RbHgClF2 (space group C2/m) | r²SCAN+rVV10 | net spin moment 0.0 μB/atom
MnCoF₄ (space group Cmmm) | HSE | calculated electronic band gap 4.7 eV
TmBO₃ (thulium borate) (space group R3̄c) | GGA-PBE | density 6.51 g/cc | energy relative to competing phases 18 meV atom⁻¹
Li₂MoO₄ (dilithium molybdate) (space group Pmn2₁) | GGA-PBE | density 2.92 g/cc | energy relative to competing phases 34 meV atom⁻¹ | crystal binding energy relative to isolated atoms 5.32 eV/atom; vs lab value: Li2MoO4 (R-3): density 3.03 g/cm³ (single crystal)